1. diamond cubic Si, As-Cl pair (As_Si–Cl_i), total spin moment of 1 μB in the +1 charge state and 0 μB in the 0 charge state, with a metastable structure in the +1 charge state: HSE06 (remark: it has rearranged away from the named sites; one charge is never the lowest (negative U); such values missed their lab check) Franck–Condon shift dFC in charge state +1, from the geometry of charge state 0 0.27 eV, mean number of phonons emitted (Huang–Rhys factor) on relaxing in charge state +1 from the charge 0 geometry 16, ħω_eff, charge state q = +1, along the +1/0 configuration coordinate 16 meV, Franck–Condon shift dFC in charge state 0, from the geometry of charge state +1 0.31 eV, mean number of phonons emitted (Huang–Rhys factor) on relaxing in charge state 0 from the charge +1 geometry 17, ħω_eff, charge state q = 0, along the +1/0 configuration coordinate 18 meV
2. O2Si (P42/mnm, #136), rutile-type structure, uniaxial tension along [100], other stresses relaxed: r2SCAN (remark: not checked against measurements; in r2SCAN an instability sets in before the peak) nominal tensile strain at the stress maximum 20 %
3. reaction CH3OH* → CH3* + OH* on Ru(10-15) precovered with 1.2 dmbd per nm², 1.69 nm² cell, dmbd: 2,3-dimethylbutadiene: rev-vdW-DF2 (remark: not checked against measurements) reaction energy relative to isolated adsorbed species, without coadsorbate interactions -1.48 eV
4. F-doped amorphous Ga-Zn-O (one F_O, Ga:Zn = 1:5), replacing O that was bonded to Zn at 1.82, 2.05, 2.12 and 2.18 Å, Fermi energy at the conduction band edge, with respect to ½F2 and ½O2: DD-PBE0 (remark: a learned potential made the glass; not checked against measurements; one site in one model) E^f (q = +1) -0.65 eV
5. wurtzite BeO (P63mc, #186), substitutional Cd on the Be site: r2SCAN with HSE06 band edges (remark: a charge may not be stable) 0–0 transition energy for hole capture starting from charge state -1 8.10 eV, reorganisation energy λ for hole capture by a centre of charge -1 1.28 eV, average phonon energy for hole capture in charge state -1 95 meV, lower bound on the Huang–Rhys factor S for hole capture in charge state -1 13.5, classical barrier ΔEb for non-radiative hole capture in the -1 charge state 9.04 eV, luminescence band width at 300 K for capture of a hole by the defect with charge -1 0.84 eV
6. a-Ga-Zn-O (cation ratio Ga:Zn = 1:1), O atom (bonded to 3 Ga; 3.72 Å from the defect) at interstitial H (charge +1; as a hydroxyl; nearest metals Zn at 2.4 Å, Ga at 2.4 Å, Zn at 2.4 Å, Ga at 2.6 Å and Zn at 3.0 Å): HSE06 on r2SCAN geometries (remark: such values missed their lab check; a learned potential made the glass) ¹⁷O quadrupolar coupling constant C_Q 5.62 MHz
7. the gas-phase protolysis ScCp2Cl + HCl → ScCpCl2 + CpH: transition-state theory with Eckart tunneling on ωB97M-V//ωB97X-D3(BJ) (remark: this method missed its lab check on rates) log₁₀[k∞(100 °C)/(cm³ molec⁻¹ s⁻¹)] -16.1, log₁₀[k∞(200 °C)/(cm³ molec⁻¹ s⁻¹)] -15.6, log₁₀[k∞(300 °C)/(cm³ molec⁻¹ s⁻¹)] -15.3, log₁₀[k∞(400 °C)/(cm³ molec⁻¹ s⁻¹)] -15.0
8. β-N4Si3, vacancy-H pair (v_N–H_i), on N bonded to 3 Si at 1.74 Å on average, magnetization 1 μB per cell at charge -1 and 0 μB per cell at charge -2, not the lowest-energy form at charge -1: HSE06 + one-dimensional multiphonon theory (remark: one charge is never the lowest (negative U); other routes probably dominate; such values missed their lab check badly, and real capture can be far faster) σn(T = 300 K) for direct multiphonon capture of an electron at a defect of charge -1 1.6e-24 cm², σn(T = 450 K) for direct multiphonon capture of an electron at a defect of charge -1 1.2e-23 cm², direct multiphonon rate coefficient for electron capture at T = 300 K into the defect with initial charge q = -1 2.2e-17 cm³/s, local Arrhenius activation energy of the electron-capture cross-section σn at about 300 K, trap charge -1 before capture 0.12 eV
9. amorphous multicomponent oxide with In, Ga and Zn cations in a mole ratio of 2:1:1, O atom (neighbours In at 2.08 Å (which has 5 O), In at 2.10 Å (4 O), In at 2.27 Å (4 O), In at 2.30 Å (5 O); 2.69 Å from the defect) at an O vacancy (charge 0; the missing O was bonded to 3 In and 1 Zn; nearest metals Zn at 1.5 Å, In at 2.1 Å, In at 2.1 Å, In at 2.6 Å and In at 3.5 Å): r2SCAN with half a core hole (remark: such values missed their lab check; a learned potential made the glass; it may ionize in a larger cell) O K-edge XAS onset shift vs. the same atom in the defect-free structure -0.33 eV, E_centroid(with defect) − E_centroid(without defect) for the same atom's O K-edge absorption -0.28 eV
10. 4H-CSi, Be-S pair (Be_Si–S_C), 4H polytype, charge 0, on the C site with 4 Si at 1.89 Å and the Si site with 4 C at 1.89 to 1.90 Å, atom: S with 1 Be at 2.12 Å and 3 Si at 2.16 to 2.17 Å, part of the defect: HSE06 ΔSCF on r2SCAN geometries (remark: such values missed their lab check, which had only other elements) S 2p core-level binding energy shift relative to substitutional S on the C site in charge state +2 -1.34 eV
11. amorphous In-Ga-Zn oxide (In:Ga:Zn = 5:1:3), O atom (bonded to 3 In and 1 Ga at 1.88 to 2.49 Å), defect-free, quenched sample 5: LAK on r2SCAN geometries (remark: such values missed their lab check; a learned potential made the glass) ¹⁷O quadrupolar coupling constant C_Q 2.39 MHz
12. A-La2O3, Al-O pair (Al_La–O_i), charge +1, spin 1/2, about C1 symmetry, nucleus: La with 8 O at 2.31 to 2.97 Å, 2.97 Å from the atom with the most spin: HSE06 (remark: the isotropic part lacks core polarization) lanthanum-139 principal hyperfine constant closest to zero -8.97 MHz, principal ¹³⁹La hyperfine coupling of second-largest magnitude -11.6 MHz, largest-magnitude principal value of the ¹³⁹La hyperfine tensor -15.8 MHz
13. NZr (Fm-3m, #225), Br interstitial defect, host N forced off its site and replaced there by Br, exposed to 1 bar Br2 gas, compound formation suppressed: r2SCAN (remark: not checked against measurements; the small cell strains the interstitial, raising its energy) log10 of the bromine solubility (atoms per host atom) at 100 °C -125.0, log10 of the bromine solubility (atoms per host atom) at 400 °C -71.3, log10 of the bromine solubility (atoms per host atom) at 800 °C -46.4
14. CTi (Fm-3m, #225), substitutional Be on the C site: r2SCAN Be Bader charge -0.39 e, atomic magnetic moment of beryllium 0 μB, trace of the relaxation volume tensor 5.5 Å3, minimum Be-Ti distance 2.31 Å
15. RhSi (P213, #198), C-vacancy pair (C_i–v_Rh), in a hole beside the vacant site: r2SCAN + defect scattering theory (remark: not checked against measurements; only the initial slope, as a whole at.% may add far less) dilute-limit defect resistivity per at.% 633 μΩ cm per at.%
16. entrance-channel complex of the gas-phase Nb(CH3)3Cl2 + BH3 → NbH(CH3)2Cl2 + BH2CH3 exchange reaction, S = 0: ωB97M-V//ωB97X-D3(BJ) (remark: not checked against measurements) enthalpy at 298 K with respect to the infinitely separated reactants -83.6 kJ mol⁻¹
17. monoclinic O2Zr (P21/c, #14), N-Sr pair (N_O–Sr_Zr), charge +2, spin 1/2, on the O site with 3 Zr at a mean 2.09 Å, about C1 symmetry, nucleus: Sr with 7 O at 2.28 to 3.05 Å, part of the defect, 3.39 Å from the atom with the most spin: DD-PBE0 on HSE06 geometries ⁸⁷Sr quadrupolar coupling constant CQ 131 MHz, Voronoi atomic spin population ρ 0.001 electrons
18. Au atom occupying an Ti site in amorphous Ru50Ti50, averaged over sites: RPBE on r2SCAN geometries (remark: not checked against measurements; a learned potential made the glass; only 1 site gave a value; sites were chosen for an easy hop of the host's atom) impurity–vacancy binding energy with a neighboring V_Ti (positive values mean attraction) 0.17 eV, Em into a neighbouring V_Ti 0.79 eV
19. amorphous multicomponent oxide with In, Ga and Zn cations in a mole ratio of 1:4:1, Ga atom (bonded to 4 O; 3.77 Å from the defect) at an O vacancy (charge 0; the missing O was bonded to 1 Ga and 2 Zn; nearest metals Zn at 1.5 Å, Ga at 1.7 Å, Zn at 1.9 Å, Ga at 3.2 Å and In at 3.6 Å): r2SCAN (remark: not checked against measurements; a learned potential made the glass; includes a lasting rearrangement of the glass; with the core hole its sign may differ) Ga 1s binding energy shift without final-state effects, relative to the Ga average in the defect-free film 0.24 eV, initial-state contribution to the Ga 1s binding energy shift, referenced to the same atom with no defect present 0.35 eV
20. c-Si (Fd-3m) at a substitutional Mn doping level of 7.7×10²⁰ cm⁻³ (atomic fraction 1.56%), ordered neutral dopants, r2SCAN lattice parameters of the pristine host, site symmetry -43m, spin-orbit coupling neglected: LAK on r2SCAN geometries (remark: not checked against measurements; the valence band edge is ill-defined) calculated centre of gravity of the lowest majority-spin impurity band in the gap above the valence-band edge 0.30 eV, calculated lower edge of the lowest majority-spin in-gap impurity band relative to the VBM 0.16 eV, calculated top of the lowest majority-spin impurity-derived gap band above Ev 0.81 eV, degree of filling of the lowest majority-spin impurity band in the forbidden gap 88 %, Mn weight of the lowest majority-spin impurity band in the band gap 34 %, percentage of the lowest majority-spin in-gap impurity band on the neighbors of Mn 28 %
21. Mo(110), with half a layer of O in threefold hollows (2×1), C atom (bonded to 2 H and 2 C; one of 2 alike) of intact adsorbed butanal, coverage 0.89 per nm²: PBEsol ΔSCF on r2SCAN+rVV10 geometries (remark: not checked against measurements) core-level C 1s binding-energy shift (relative to C bonded to 2 H and 2 C in gaseous butanal, a mean over 2 such atoms, after adding the adsorbate-free surface's work function) -1.50 eV
22. V2N (P-31m), Ga on V's site: PBEsol on r2SCAN geometries (remark: not checked against measurements) dissolution energy of Ga with elemental bulk Ga and V as reference states 2.68 eV
23. amorphous-phase HfO2, θ(F) = 6.7 nm⁻², ligand transfer F* + SiCl(CH3)3 → Cl* + SiF(CH3)3, which hands Cl to a top Hf atom (originally bonded to 5 F and 1 O), surface unit cell of 1.19 nm²: ωB97M-V//r2SCAN+rVV10 (remark: not checked against measurements; one patch of a glass that a learned potential made; the surface is metastable, as it has a lower form) E(most strongly bound state found) − E(separated reactants) -1.32 eV, reaction energy from the most strongly bound state found to the separated products 1.17 eV
24. W on Hf's site near the interface of monoclinic HfO2(001) on amorphous SiO2, 1.1 Å into the monoclinic HfO2 from interface 2, at a site bonded to 7 O, Fermi level at the VBM of monoclinic HfO2, against bcc W and hcp Hf: HISS (remark: one site in one model; includes a wider rearrangement of the stack; a hybrid's energy for a metal is a doubtful reference; not checked against measurements) defect formation energy E_f for q = -2 18.43 eV, defect formation energy E_f for q = -3 24.83 eV
25. GaAs (F-43m), Au on Ga's site at the Ga core of the perfect 60° dislocation, Burgers vector 1/2⟨110⟩, line along ⟨110⟩, glide plane (111), core structure: glide set, with a 5/7 ring and a single period, one defect per 16.0 Å of line: r2SCAN (remark: this method missed its lab check in Si; includes the potential of a charged line, which depends on the cell) defect–dislocation binding energy at EF = EV + 0.16 eV, positive for attraction 1.54 eV, defect–dislocation binding energy at EF = EV + 0.72 eV, positive for attraction 1.65 eV
26. sapphire (Al2O3), Ca-Cu pair (Ca_Al–Cu_i), charge -1, spin 1/2, about C3 symmetry, nucleus: Cu with 6 O at 2.10 to 2.24 Å and 1 Al at 2.14 Å, part of the defect, 2.14 Å from the atom with the most spin: r2SCAN on HSE06 geometries (remark: transition-metal guests' couplings missed their lab check; this charge is never the stable one; the orbital term is left out, and may be large) ⁶³Cu anisotropic hyperfine constant b (A∥ = a + 2b) 82.4 MHz
27. Ge(100)-(2×1) slab fully H-capped at the dimers, one H per dimer atom, etch step (*Ge)2(*GeH)GeH + H(g) → (*Ge)(*GeH)GeH2 + *Ge• (H• breaking the Ge-Ge back bond), surface unit cell of 1.28 nm²: r2SCAN+rVV10 zero-point energy correction to the reaction energy, from separated reactants to product 0.19 eV
28. reaction of NiCl2 with HBr to form NiBrCl and HCl in the gas phase: transition-state theory with Eckart tunneling on PW6B95-D3(BJ)//ωB97X-D3(BJ) (remark: the same calculation in ωB97M-V missed its lab check on rates; overstated, as the saddle lies below the reactants) log₁₀[k∞(100 °C)/(cm³ molec⁻¹ s⁻¹)] -9.5, log₁₀[k∞(200 °C)/(cm³ molec⁻¹ s⁻¹)] -9.6, log₁₀[k∞(300 °C)/(cm³ molec⁻¹ s⁻¹)] -9.8, log₁₀[k∞(400 °C)/(cm³ molec⁻¹ s⁻¹)] -9.9
29. calcium and titanium co-doped AlN, hexagonal BN-like polymorph with planarity enforced, 16.7% and 16.7% of cation sites respectively, Al32Ca8Ti8N48 SQS supercell, one configuration, coherent with wurtzite (0001) at 0% biaxial strain: r2SCAN+rVV10 cell volume normalized per cation site 20.77 Å3, lattice constant ratio (c/a) 1.398, σin-plane, mean (+ tensile, − compressive) -25.6 GPa
30. regular As-As bond + O, near the Al2O3/GaAs(001) interface, As-terminated, 1.0 Å below the upper Al2O3/As-terminated GaAs(001) interface (interface 1), in the GaAs: HSE06 (remark: one site in one model; the passivant doesn't stay bonded at the defect; the defect moves or rebonds away from this site; includes a wider rearrangement of the stack; not checked against measurements) E_bind of O (isolated-atom reference, positive = stable against loss of the atom), same charge 0 with and without the atom 4.84 eV, E_bind of O (isolated-atom reference, positive = stable against loss of the atom), same charge -1 with and without the atom 5.17 eV, binding energy relative to an isolated O atom (positive if bound) with the Fermi level at the valence band maximum of GaAs 4.84 eV, O binding energy Eb (free-atom reference, positive if bound, EF at GaAs midgap) 4.84 eV
31. Si vacancy near the SiO2/SiC (4H) interface on the polar faces, structure model 4, within the 4H-SiC layer, 6.4 Å from its C-polar (000-1) face adjoining SiO2 at interface 2, site bonded to 4 C: HSE06 (remark: one site in one model) net spin moment, q = -3 1 μB, minimum carbon–carbon separation across the vacancy in the -3 charge state 3.30 Å, maximum on-site spin moment from Hirshfeld partitioning, on C, charge state -3 0.55 μB
32. coherent epitaxial Si0.5Ge0.5 film on Si(001), Ge atom (bonded to 2 Si at 2.39 to 2.62 Å and 2 Ge at 2.45 to 2.51 Å; 3.5 Å from the defect's centre; 2.4 Å into the Si0.5Ge0.5 from the interface) at a Ge vacancy (charge -2; 4.9 Å into the Si0.5Ge0.5 from the interface) in a stack: r2SCAN ΔSCF on HSE06 geometries (remark: atoms' shifts narrowly missed their lab check; one small model of the interface) ΔBE(Ge 2p) vs. the interior average of defect-free Si0.5Ge0.5 -0.81 eV